Q: What does HSE give for the point defect Zn_C in C (carbon) in Fd-3m (charge state +1, 3 unpaired electrons) (remark: its small supercell probably lowers the symmetry; from a small supercell, whose images affect the defect strongly)?
A: The smallest eigenvalue of the on-site force-constant matrix of Zn is 29.8 eV/Å², the on-site IFC of Zn (intermediate axis) is 29.8 eV/Å² and the largest eigenvalue of the on-site force-constant matrix of Zn is 30.0 eV/Å².